According to LAK + Boltzmann transport with a constant mean free path, W2N in I41/amd (r2SCAN structure) (remark: not checked against measurements; the lattice has imaginary phonons at 295 K in one or more functionals) has a transverse orbital magnetoresistance Δρ/ρ (averaged over three axes, with field times mean free path at 100 T nm) of 1.0 %, a transverse orbital magnetoresistance Δρ/ρ (averaged over three axes, with field times mean free path at 1000 T nm) of 37 %, a longitudinal orbital magnetoresistance Δρ/ρ (averaged over three axes, with field times mean free path at 100 T nm) of 0.47 % and a longitudinal orbital magnetoresistance Δρ/ρ (averaged over three axes, with field times mean free path at 1000 T nm) of 15 %.
According to LAK + Boltzmann transport with a constant mean free path, RuZrAs in P-62m (r2SCAN structure) (remark: not checked against measurements) has a transverse orbital magnetoresistance Δρ/ρ (averaged over three axes, with field times mean free path at 100 T nm) of 2.4 %, a transverse orbital magnetoresistance Δρ/ρ (averaged over three axes, with field times mean free path at 1000 T nm) of 53 %, a longitudinal orbital magnetoresistance Δρ/ρ (averaged over three axes, with field times mean free path at 100 T nm) of 1.3 % and a longitudinal orbital magnetoresistance Δρ/ρ (averaged over three axes, with field times mean free path at 1000 T nm) of 27 %.
According to r2SCAN with spin–orbit coupling + Boltzmann transport with a constant mean free path, Al3Ru4B2 in P4/mmm (r2SCAN structure) (remark: not checked against measurements) has a transverse orbital magnetoresistance Δρ/ρ (averaged over three axes, with field times mean free path at 100 T nm) of 2.5 %, a transverse orbital magnetoresistance Δρ/ρ (averaged over three axes, with field times mean free path at 1000 T nm) of 69 %, a longitudinal orbital magnetoresistance Δρ/ρ (averaged over three axes, with field times mean free path at 100 T nm) of 0.37 % and a longitudinal orbital magnetoresistance Δρ/ρ (averaged over three axes, with field times mean free path at 1000 T nm) of 6.0 %.
According to PBEsol + Boltzmann transport with a constant mean free path, Pt3Ge2 in Cmcm (r2SCAN structure, axes a < c < b) (remark: not checked against measurements) has a transverse orbital magnetoresistance Δρ/ρ (averaged over three axes, with field times mean free path at 100 T nm) of 1.6 %, a transverse orbital magnetoresistance Δρ/ρ (averaged over three axes, with field times mean free path at 1000 T nm) of 40 %, a longitudinal orbital magnetoresistance Δρ/ρ (averaged over three axes, with field times mean free path at 100 T nm) of 1.1 % and a longitudinal orbital magnetoresistance Δρ/ρ (averaged over three axes, with field times mean free path at 1000 T nm) of 23 %.
According to r2SCAN with spin–orbit coupling + Boltzmann transport with a constant mean free path, B20 PtAl in P213 (r2SCAN structure) (remark: not checked against measurements) has a transverse orbital magnetoresistance Δρ/ρ (averaged over three axes, with field times mean free path at 100 T nm) of 2.4 %, a transverse orbital magnetoresistance Δρ/ρ (averaged over three axes, with field times mean free path at 1000 T nm) of 86 %, a longitudinal orbital magnetoresistance Δρ/ρ (averaged over three axes, with field times mean free path at 100 T nm) of 0.41 % and a longitudinal orbital magnetoresistance Δρ/ρ (averaged over three axes, with field times mean free path at 1000 T nm) of 6.8 %.
According to r2SCAN with spin–orbit coupling + Boltzmann transport with a constant mean free path, NaAu2 in Fd-3m (r2SCAN structure) (remark: not checked against measurements) has a transverse orbital magnetoresistance Δρ/ρ (averaged over three axes, with field times mean free path at 100 T nm) of 1.1 %, a transverse orbital magnetoresistance Δρ/ρ (averaged over three axes, with field times mean free path at 1000 T nm) of 44 %, a longitudinal orbital magnetoresistance Δρ/ρ (averaged over three axes, with field times mean free path at 100 T nm) of 0.53 % and a longitudinal orbital magnetoresistance Δρ/ρ (averaged over three axes, with field times mean free path at 1000 T nm) of 27 %.
At the r2SCAN + Boltzmann transport with a constant mean free path level, Ag2La in Imma (r2SCAN structure, axes a < b < c) (remark: not checked against measurements) shows a transverse orbital magnetoresistance Δρ/ρ (averaged over three axes, with field times mean free path at 100 T nm) of 2.8 %, a transverse orbital magnetoresistance Δρ/ρ (averaged over three axes, with field times mean free path at 1000 T nm) of 68 %, a longitudinal orbital magnetoresistance Δρ/ρ (averaged over three axes, with field times mean free path at 100 T nm) of 0.93 % and a longitudinal orbital magnetoresistance Δρ/ρ (averaged over three axes, with field times mean free path at 1000 T nm) of 19 %.
At the HSE06 + Boltzmann transport with a constant mean free path level, GaSc3C in Pm-3m (r2SCAN structure) (remark: not checked against measurements; its Fermi surface is small, so slight doping could change this greatly) shows a transverse orbital magnetoresistance Δρ/ρ (averaged over three axes, with field times mean free path at 100 T nm) of 5.4 %, a transverse orbital magnetoresistance Δρ/ρ (averaged over three axes, with field times mean free path at 1000 T nm) of 220 %, a longitudinal orbital magnetoresistance Δρ/ρ (averaged over three axes, with field times mean free path at 100 T nm) of 1.2 % and a longitudinal orbital magnetoresistance Δρ/ρ (averaged over three axes, with field times mean free path at 1000 T nm) of 11 %.
According to PBEsol + Boltzmann transport with a constant mean free path, Sb in Pm-3m (r2SCAN structure) (remark: not checked against measurements; without dispersion, so weakly bound layers or chains may lie too far apart; the lattice has imaginary phonons at 295 K in one or more functionals) has a transverse orbital magnetoresistance Δρ/ρ (averaged over three axes, with field times mean free path at 100 T nm) of 1.0 %, a transverse orbital magnetoresistance Δρ/ρ (averaged over three axes, with field times mean free path at 1000 T nm) of 25 %, a longitudinal orbital magnetoresistance Δρ/ρ (averaged over three axes, with field times mean free path at 100 T nm) of 0.20 % and a longitudinal orbital magnetoresistance Δρ/ρ (averaged over three axes, with field times mean free path at 1000 T nm) of 5.2 %.
At the HSE06 + Boltzmann transport with a constant mean free path level, Pd2BaP4 in I4/mmm (r2SCAN structure) (remark: not checked against measurements) shows a transverse orbital magnetoresistance Δρ/ρ (averaged over three axes, with field times mean free path at 100 T nm) of 2.5 %, a transverse orbital magnetoresistance Δρ/ρ (averaged over three axes, with field times mean free path at 1000 T nm) of 76 %, a longitudinal orbital magnetoresistance Δρ/ρ (averaged over three axes, with field times mean free path at 100 T nm) of 1.0 % and a longitudinal orbital magnetoresistance Δρ/ρ (averaged over three axes, with field times mean free path at 1000 T nm) of 26 %.
At the LAK + Boltzmann transport with a constant mean free path level, LaB6 in Pm-3m (r2SCAN structure) (remark: not checked against measurements) shows a transverse orbital magnetoresistance Δρ/ρ (averaged over three axes, with field times mean free path at 100 T nm) of 1.1 %, a transverse orbital magnetoresistance Δρ/ρ (averaged over three axes, with field times mean free path at 1000 T nm) of 16 %, a longitudinal orbital magnetoresistance Δρ/ρ (averaged over three axes, with field times mean free path at 100 T nm) of 1.2 % and a longitudinal orbital magnetoresistance Δρ/ρ (averaged over three axes, with field times mean free path at 1000 T nm) of 15 %.
At the r2SCAN with spin–orbit coupling + Boltzmann transport with a constant mean free path level, Ir2Si in Pnma (r2SCAN structure, axes b < a < c) (remark: not checked against measurements) shows a transverse orbital magnetoresistance Δρ/ρ (averaged over three axes, with field times mean free path at 100 T nm) of 2.0 %, a transverse orbital magnetoresistance Δρ/ρ (averaged over three axes, with field times mean free path at 1000 T nm) of 49 %, a longitudinal orbital magnetoresistance Δρ/ρ (averaged over three axes, with field times mean free path at 100 T nm) of 0.71 % and a longitudinal orbital magnetoresistance Δρ/ρ (averaged over three axes, with field times mean free path at 1000 T nm) of 17 %.
At the r2SCAN + Boltzmann transport with a constant mean free path level, SnLu3C in Pm-3m (r2SCAN structure) (remark: not checked against measurements) shows a transverse orbital magnetoresistance Δρ/ρ (averaged over three axes, with field times mean free path at 100 T nm) of 0.42 %, a transverse orbital magnetoresistance Δρ/ρ (averaged over three axes, with field times mean free path at 1000 T nm) of 16 %, a longitudinal orbital magnetoresistance Δρ/ρ (averaged over three axes, with field times mean free path at 100 T nm) of 0.062 % and a longitudinal orbital magnetoresistance Δρ/ρ (averaged over three axes, with field times mean free path at 1000 T nm) of 2.1 %.
According to r2SCAN + Boltzmann transport with a constant mean free path, In3Pd5 in Pbam (r2SCAN structure, axes c < a < b) (remark: not checked against measurements) has a transverse orbital magnetoresistance Δρ/ρ (averaged over three axes, with field times mean free path at 100 T nm) of 4.9 %, a transverse orbital magnetoresistance Δρ/ρ (averaged over three axes, with field times mean free path at 1000 T nm) of 82 %, a longitudinal orbital magnetoresistance Δρ/ρ (averaged over three axes, with field times mean free path at 100 T nm) of 3.7 % and a longitudinal orbital magnetoresistance Δρ/ρ (averaged over three axes, with field times mean free path at 1000 T nm) of 41 %.
According to PBEsol + Boltzmann transport with a constant mean free path, Ga2Y in P6/mmm (r2SCAN structure) (remark: not checked against measurements; the lattice has imaginary phonons at 295 K in one or more functionals) has a transverse orbital magnetoresistance Δρ/ρ (averaged over three axes, with field times mean free path at 100 T nm) of 0.54 %, a transverse orbital magnetoresistance Δρ/ρ (averaged over three axes, with field times mean free path at 1000 T nm) of 23 %, a longitudinal orbital magnetoresistance Δρ/ρ (averaged over three axes, with field times mean free path at 100 T nm) of 0.25 % and a longitudinal orbital magnetoresistance Δρ/ρ (averaged over three axes, with field times mean free path at 1000 T nm) of 13 %.
At the r2SCAN with spin–orbit coupling + Boltzmann transport with a constant mean free path level, RuTiSi in Pnma (r2SCAN structure, axes b < a < c) (remark: not checked against measurements) shows a transverse orbital magnetoresistance Δρ/ρ (averaged over three axes, with field times mean free path at 100 T nm) of 1.7 %, a transverse orbital magnetoresistance Δρ/ρ (averaged over three axes, with field times mean free path at 1000 T nm) of 60 %, a longitudinal orbital magnetoresistance Δρ/ρ (averaged over three axes, with field times mean free path at 100 T nm) of 0.41 % and a longitudinal orbital magnetoresistance Δρ/ρ (averaged over three axes, with field times mean free path at 1000 T nm) of 7.1 %.